* gas-phase reaction MoCl5 + SiH(OSiH3)3 → Mo(Si(OSiH3)3)Cl4 + HCl, second reactant: a molecular model of a hydride; surface modeled: silica: r2SCAN-D4//ωB97X-D3(BJ) (remark: not checked against measurements; the new group bends back onto the metal, which a surface may not allow) reaction enthalpy at 298 K 44.8 kJ/mol
* ZnInGaO$_4$ (IGZO) in R3m, vacancy on O's site, 1 × 10²⁰ cm⁻³ defects of charge +2 on oxygen sites surrounded by 3 Ga and 1 Zn, ordered structural model, phonon scattering by carriers ignored: HSE06 (partly with r2SCAN force constants) + T-matrix and Boltzmann transport (remark: the same calculation in r2SCAN missed its lab check on dopants that give free carriers; the defect's scattering is probably a little low; the change in the bonds probably reaches beyond the atoms calculated; the real, disordered material conducts heat much less well; a lower structure may have been missed; this charge state may not be the stable one) mean phonon-defect scattering rate (0.5 THz) 0.032 ns⁻¹, mean phonon-defect scattering rate (1 THz) 0.47 ns⁻¹, mean phonon-defect scattering rate (1.5 THz) 2.3 ns⁻¹, mean phonon-defect scattering rate (2 THz) 7.0 ns⁻¹, mean phonon-defect scattering rate (3 THz) 61 ns⁻¹, mean phonon-defect scattering rate (4 THz) 75 ns⁻¹
* hydroxylated monoclinic HfO2(-111), with 2.3 terminal OH and 2.3 bridging OH per nm², Zr atom (bonded to 4 N, and to 2 O of the surface) of intact adsorbed Zr(NMe2)4, coverage 0.76 per nm²: PBEsol ΔSCF on r2SCAN+rVV10 geometries (remark: its lab check passed, but had no case like this; its calibration, in a metal, may not carry over; at best metastable, as a reacted form is lower; less sure for a transition metal in a compound) core-level Zr 3d5/2 binding energy (from the vacuum level of the adsorbate-free surface, calibrated to one measured line) 185.70 eV
* reaction Co(iPr-amd)* → Co(CH3CH(CH3)NC(CH2)NCH(CH3)CH3)* + H* on Si-terminated CoSi2(111), iPr-amd: N,N'-diisopropylacetamidinate: r2SCAN+rVV10//rev-vdW-DF2 (remark: the same calculation in rev-vdW-DF2 missed its lab check) activation barrier from the adsorbed reactant 1.52 eV
* amorphous indium gallium zinc oxide with an atomic ratio of In:Ga:Zn = 1:4:1, O atom (neighbours Ga at 1.79 Å (which has 4 O), Zn at 2.02 Å (4 O), In at 2.14 Å (5 O); H at 2.22 Å; 2.22 Å from the defect) at interstitial H (charge -1; as H on metal; nearest metals Ga at 1.5 Å, Zn at 1.7 Å, Ga at 2.9 Å, Ga at 3.3 Å and Ga at 3.4 Å): HSE06 on r2SCAN geometries (remark: such values missed their lab check; a learned potential made the glass; usually not the lowest form at this charge) quadrupole coupling C_Q of ¹⁷O 5.69 MHz, field-gradient asymmetry η 0.34
* dissociation of adsorbed CH$_2$ into adsorbed CH and H on Ir(211): harmonic transition-state theory on RPBE//rev-vdW-DF2 log10 of the forward rate constant in s⁻¹ (200 °C) 7.5, log10 of the forward rate constant in s⁻¹ (300 °C) 8.4, log10 of the forward rate constant in s⁻¹ (400 °C) 9.1, log10 of the backward rate constant in s⁻¹ (300 °C, per site at unit coverages) 5.5
* bare Cu(111), 1,3-dimethylimidazol-2-ylidene adsorbed, 0.88 nm² cell, gas at 10 Pa: transition-state theory on rev-vdW-DF2//r2SCAN+rVV10 (remark: this method missed its lab check on desorption) log10 of the equilibrium fractional coverage by the intact molecule, ignoring reactions (250 °C) -0.1
* polar orthorhombic (Pca21) Hf0.5Zr0.5O2 with Sn on 6.25% of the cation sites, (001) film at 0% biaxial strain, one quasi-random Hf15Zr15Sn2O64 cell: r2SCAN+rVV10 (remark: not checked against measurements) mean static permittivity (at fixed strain) 22.8, static permittivity normal to the film (at fixed strain) 24.4, mean optical permittivity 4.88, static permittivity along the long axis a (at fixed strain) 19.6, static permittivity along b (at fixed strain) 24.3, static permittivity along the polar axis c (at fixed strain) 24.4
* tetragonal rutile stannic oxide, substitutional Re impurity at the Sn site: HSE06 zero phonon line (hole capture at charge +1) 1.76 eV, relaxation energy (hole capture at charge +1) 0.78 eV, mean phonon energy (hole capture at charge +1) 86 meV, lower bound on the Huang Rhys factor (hole capture at charge +1) 9.0, classical barrier to nonradiative capture (hole capture at charge +1) 0.31 eV, emission peak if radiative (hole capture at charge +1) 0.98 eV
* TiN (titanium mononitride), F in an interstitial position ($\mathrm{F_{i}}$), in the lowest-energy configuration along its migration path: RPBE (remark: not checked against measurements) isotropic principal value of the elastic dipole (positive if it expands the crystal) 22.7 eV
* substitutional Cu on Ni sites at the (110) twin boundary of MnP-type NiSi, solute on the Ni site 2.7 Å away from the interface plane, boundary area of 0.68 nm² per solute atom: r2SCAN (remark: not checked against measurements) segregation energy from a substitutional site in bulk NiSi (negative if bound) -0.06 eV
* amorphous GaZnO_x (Ga/Zn = 5/1), O atom (neighbours Ga at 1.81 Å (which has 3 O), Ga at 1.86 Å (4 O), Zn at 2.03 Å (3 O); 2.88 Å from the defect) at an O vacancy (charge +1; the missing O was bonded to 3 Ga; nearest metals Ga at 1.6 Å, Ga at 1.7 Å, Ga at 2.6 Å, Ga at 3.3 Å and Ga at 3.4 Å): HSE06 on r2SCAN geometries (remark: not checked against measurements; a learned potential made the glass; the structure isn't a minimum in HSE06; this form is never the stable one in HSE06) isotropic ¹⁷O hyperfine coupling -33.3 MHz, principal ¹⁷O hyperfine value (smallest in size) -12.2 MHz, principal ¹⁷O hyperfine value (middle in size) -13.1 MHz, principal ¹⁷O hyperfine value (largest in size) -74.7 MHz
* one O atom replacing one Si atom 3.0 Å under the Si-terminated (111) face of NiSi$_2$, relaxed O position: off-site: RPBE on rescaled rev-vdW-DF2 geometries (remark: the same calculation in rev-vdW-DF2 missed its lab check on pure metals) substitution energy (O taken from gaseous H2O minus H2, Si returned to solid Si) 1.94 eV, segregation energy (from the like site 4.6 Å deep, negative if this site is favored) 0.00 eV
* otherwise hydrogen-terminated Si(001) 2x1 surface, reaction SiH2Cl2(g) → SiHCl2* + H* (dissociative adsorption) at the two atoms of one dimer (bare Si and bare Si), in-plane supercell area 2.36 nm²: r2SCAN+rVV10 Si-Si distance at the transition state (a bond that the reaction forms) 2.95 Å, H-Si distance at the transition state (a bond that the reaction forms) 1.68 Å, Si-H distance at the transition state (a bond that the reaction breaks) 1.60 Å, lower bound on the transition state's imaginary frequency 84 cm-1
* borophosphosilicate glass with three B and two P to 14 Si (modelled as Si28B6P4O75), reaction Si-O + HF → Si-F + H-O of one molecule with one Si-O bond, at one 1.62 Å bond picked as typical, with the attacked Si bonded to 4 O, and the leaving O to 2 Si at an angle of 143° to the bond: r2SCAN on r2SCAN+rVV10 geometries (remark: the same calculation in r2SCAN+rVV10 missed its lab check on reaction energies; the glass is a bond-switching model) reaction energy (from the free gas and the empty glass, negative if favourable) 0.09 eV
* GaN (gallium(III) nitride), N vacancy defect (VN), net magnetization 0 μB (q = +1), 1 μB (q = 0): DD-r2SCAN + one-dimensional multiphonon theory with HSE06 coupling (remark: from an extrapolated curve; other routes probably dominate; such values missed their lab check badly, and real capture can be far faster) direct multiphonon capture cross-section at 300 K (electron capture at charge +1) 1e-15 cm²
* the aqueous cleavage of the Si-Si bond of SiH2(OH)-Si(SiH3)(GeH3)2 (a cluster model of SiGe) by F⁻, 3 further explicit waters, etchant at 1 mol/L, associative path: r2SCAN-D4/SMD//B3LYP-D4 (remark: this method missed its lab check) Gibbs energy barrier at 25 °C (largest rise from the reactants or any minimum reached first) 48.5 kJ/mol, log10 of the Eyring rate per bond in s⁻¹ (25 °C, 1 mol/L of etchant) 4.3
* Cu⁺ production from gas-phase CuO⁺ by loss of atomic oxygen: ωB97M-V//ωB97X-D3(BJ) (remark: not checked against measurements) dissociation energy at 0 K 1.26 eV
* amorphous In-Ga-Zn oxide (In:Ga:Zn = 4:1:1), 12 Ga atoms, defect-free, quenched sample 1: LAK on r2SCAN geometries (remark: such values missed their lab check; a learned potential made the glass) mean size of the quadrupole coupling C_Q of ⁷¹Ga (over all) 17.6 MHz, mean size of the quadrupole coupling C_Q of ⁷¹Ga (over the 6 bonded to 4 O) 17.7 MHz, mean size of the quadrupole coupling C_Q of ⁷¹Ga (over the 6 bonded to 5 O) 17.5 MHz
* clean α-Al$_2$O$_3$(0001), surface Al atom (bonded to 3 O, and to N of the adsorbate; 0.4 Å above the adsorbate-free surface's top heavy atom) beside intact adsorbed SiH2(NEt2)2, surface concentration Γ = 0.73 nm⁻²: PBEsol ΔSCF on r2SCAN+rVV10 geometries (remark: its lab check passed, but had no case like this; partly dissociated, with a bond stretched by over 18%) core-level Al 2p3/2 binding-energy shift (relative to the substrate's own line) -0.25 eV
* neutral N atom interacting with a second neutral N atom in vacuum, b = 0 trajectory on the lowest electronic state found, as a function of relative translational energy: scalar-relativistic PBE0 (remark: not checked against measurements) distance of closest approach (at 1 eV) 0.825 Å, distance of closest approach (at 3 eV) 0.809 Å, distance of closest approach (at 10 eV) 0.762 Å, distance of closest approach (at 30 eV) 0.679 Å, distance of closest approach (at 100 eV) 0.543 Å, distance of closest approach (at 300 eV) 0.3854 Å
* amorphous SiOC (9 at.% C, no H, modeled as Si$_{42}$C$_{10}$O$_{64}$), reaction Si-C + H2O → Si-OH + H-C of one molecule with one Si-C bond, at a 1.89 Å scissile bond chosen as representative, where the attacked silicon has 3 O and 1 C ligands and the leaving carbon binds 4 Si, its other bonds at 107°, 114° and 117° to this one: r2SCAN on r2SCAN+rVV10 geometries (remark: barely checked against measurements; the glass is a bond-switching model; probably about 0.2 eV too low, to judge by coupled cluster on molecules) transition-state energy (relative to the free gas and the empty glass) 2.62 eV, activation barrier (from the molecule's lowest state beside the bond) 2.57 eV
* OH-covered amorphous SiO$_2$ (4.1 nm⁻²), etch step (*O)2SiF2 + H2O(g) → (*O)SiF2(OH) + *OH (H2O breaking the Si-O back bond), starting geometry around one Si atom: Si-F bonds of 1.58 and 1.58 Å, Si-O bonds of 1.59 and 1.61 Å, in a cell of 1.45 nm²: rev-vdW-DF2//r2SCAN+rVV10 (remark: r2SCAN+rVV10 missed its lab check on barriers; one patch of a glass that a learned potential made; one site of one small amorphous model; the reference surface relaxed to a lower form; the surface is metastable, as it has a lower form) activation barrier (from the adsorbed state) 0.93 eV, transition-state energy (relative to the separated reactants) 0.58 eV, reverse barrier 0.79 eV, overall barrier (largest rise from any state to a later one) 0.93 eV
* gas-phase reaction SrCp2 + NH3 → SrCp(NH2) + CpH: transition-state theory on CCSD(T)//ωB97M-V (remark: not checked against measurements; the saddle lies below the separated products; the barrier from the reactants' complex may be much higher) log10 of the rate per molecule in s⁻¹ under 100 Pa of the co-reactant (200 °C) -8.9, log10 of the rate per molecule in s⁻¹ under 100 Pa of the co-reactant (300 °C) -5.9, log10 of the rate per molecule in s⁻¹ under 100 Pa of the co-reactant (400 °C) -4.2
* 2H-stacked WS$_2$ (P63/mmc) in which bromine substitutes for 2.08% of the sulfur atoms (impurity density 7.7×10²⁰ cm⁻³), periodically doped bulk layered solid, neutral dopants, cell held at the pristine r2SCAN+rVV10 size and shape, no spin-orbit interaction: r2SCAN on r2SCAN+rVV10 geometries (remark: not checked against measurements; its carriers are neither clearly free nor bound) computed change in the band gap on doping (between the host-like band edges) -0.067 eV
* wurtzite Al$_{0.67}$Sc$_{0.33}$N containing 16.7 at.% yttrium relative to total cations, (0001) film, in-plane biaxial strain +3%, a single quasi-random Al$_{24}$Sc$_{16}$Y$_8$N$_{48}$ configuration: r2SCAN+rVV10 mean Bader charge of Al 2.48 e, mean Bader charge of Sc 1.89 e, mean Bader charge of Y 1.98 e, mean Bader charge of N -2.20 e
* H$_2$ molecule at an interstitial site in amorphous InGaZnO with an In:Ga:Zn ratio of 1:1:4, average over void-adjacent sites, E$_F$ = E$_C$, referenced to gas-phase H$_2$: HISS (remark: a learned potential made the glass; not checked against measurements) formation energy (charge 0, where H2 stays whole) 0.16 eV
* amorphous indium gallium zinc oxide with an atomic ratio of In:Ga:Zn = 1:1:2, O atom (neighbours Zn at 1.95 Å (which has 4 O), Zn at 1.98 Å (5 O), In at 2.16 Å (6 O), Zn at 2.17 Å (5 O); H at 2.28 Å; 2.28 Å from the defect) at interstitial H (charge 0; as H on metal; nearest metals Zn at 1.7 Å, Zn at 2.3 Å, In at 2.7 Å, Ga at 2.7 Å and Zn at 3.0 Å): HSE06 on r2SCAN geometries (remark: a learned potential made the glass; this form is never the stable one in HSE06) net s spin on the atom (in its PAW sphere) 0.006 electrons, net p spin on the atom (in its PAW sphere) 0.153 electrons
* bare C54-TiSi2(001), C atom (bonded to 3 H and O) of intact adsorbed MeOH, coverage 0.64 per nm²: RPBE ΔSCF on r2SCAN+rVV10 geometries (remark: its lab check passed, but had no case like this; the thin slab distorts; the surface is metastable, as it has a lower form) core-level C 1s binding energy (from the Fermi level, calibrated to one measured line) 287.26 eV
* gas-phase DEA channel Ga(OAc)$_2$ + e⁻ → Ga(OAc) + OAc⁻: B2GP-PLYP-D3(BJ)//ωB97X-D3(BJ) (remark: not checked against measurements) thermochemical threshold energy at 0 K -0.82 eV
* Gd_Hf defect at the head-to-tail 90° (011) domain wall in Pca21 HfO$_2$, twin operation: (a,c,b) (b↔c), charge: -1, defect coordinates (nonpolar parent cell): (0, 0, 0), wall area/defect: 74 Å²: r2SCAN+rVV10 shortest bond of Gd (at its best place at the wall) 2.16 Å, Bader charge of Gd (at its best place at the wall) 2.20 e, shortest bond of Gd (in its preferred domain) 2.16 Å, Bader charge of Gd (in its preferred domain) 2.20 e
* surface reaction AlCl(ads) + H(ads) → Al(ads) + HCl(ads) on Mo(110): rev-vdW-DF2 (remark: a lower path, on which other bonds change too, may exist; a much lower path may exist) Al-Cl distance in the transition state (breaking bond) 2.26 Å, Cl-H distance in the transition state (forming bond) 2.03 Å, magnitude of the transition state's imaginary frequency (rigid slab) 517 cm-1, net Bader charge on the adsorbate in the transition state 0.21 e, zero-point correction to the forward barrier -0.16 eV